Calculated properties

[DD-RSH-CAM] MgAl2O4 spinel (space group Fd-3m), interstitial Na (remark: a lower state may be missing; this method missed its lab check): max. stable charge state q = 1 e, minimum stable charge state = 0.00 e
[DD-RSH-CAM] triclinic Ge4Se3S (space group P-1), point defect F_Se, an ordered alloy, on the 2i site with 3 Ge neighbours at a mean 2.57 Å (remark: this method missed its lab check): max. stable charge state q = 1 e, minimum stable charge state = -1 e
[r2SCAN with HSE06 band edges] alpha-silicon nitride, point defect B_Si, on the 6c site with 4 N neighbours at a mean 1.73 Å (remark: this method missed its lab check): max. stable charge state q = 1 e, minimum stable charge state = -1 e
[HSE06] o-hafnia (space group Pca21), point defect Mo_Hf: max. stable charge state q = 2 e, minimum stable charge state = -4 e
[DD-RSH-CAM] ScAl7N8 (space group Cm), Ru on Al's site, an ordered alloy, on the 2a site with 4 N neighbours at a mean 1.91 Å (remark: the carriers may be the host's own; a charge may not be stable): max. stable charge state q = 3 e
[HSE06] 3C-silicon carbide (space group F-43m), vanadium at the Si position (remark: a lower state may be missing; a further charge may be stable; this method missed its lab check): max. stable charge state q = 1 e, minimum stable charge state = -1 e
[r2SCAN with HSE06 band edges] orthorhombic HfZrO4 (HZO) (space group Cmmm), point defect Cr_i (remark: a lower state may be missing; a further charge may be stable; the carriers may be the host's own; a charge may not be stable): max. stable charge state q = 5 e
[r2SCAN with HSE06 band edges] m-zirconium dioxide, point defect Cu_i (remark: a further charge may be stable; a lower state may be missing): max. stable charge state q = 3 e, minimum stable charge state = -1 e
[HSE06] AlAs (aluminum arsenide), point defect Cr_i (remark: a lower state may be missing; a charge may not be stable; a further charge may be stable; this method missed its lab check): max. stable charge state q = 2 e
[DD-RSH-CAM] monoclinic InAl7N8 (space group Cm), point defect Sb_In, an ordered alloy: max. stable charge state q = 2 e
[r2SCAN+rVV10 with HSE06 band edges] cubic In3AlAs4 (space group P-43m), point defect C_Al, an ordered alloy (remark: this method missed its lab check): max. stable charge state q = 1 e, minimum stable charge state = 0.00 e
[r2SCAN+rVV10 with HSE06 band edges] 1T-HfS2 (space group P-3m1), interstitial P (remark: a lower state may be missing; the guest may have taken a host atom's site; a further charge may be stable): max. stable charge state q = 3 e